Computed values

Formula & Symmetry & System & Method & Result \\
\hline
FeSi-type ruthenium monosilicide & - & ε$_{biax}$ = -3% in the (111) plane, all other strains zero & DFT-PBEsol & lowest optical phonon at the zone centre (negative if imaginary) 175.3 cm⁻¹ \\
BiSbOS2 & P4/nmm & - & DFT (LDA) & volume 20.1 Å³ per atom \\
Zr$_3$TeSe$_5$ & P31m & cell parameters taken from Ti$_3$TeSe$_5$ & r²SCAN+D3(BJ) & lowest optical phonon at the zone centre (negative if imaginary) 85.00 cm⁻¹ \\
ScGaAlN$_3$ & I4mm & +1.5% (110) biaxial strain & PET-MAD-S 1.6+D3(BJ) (machine-learned potential) & volume 9.8 Å³ per atom \\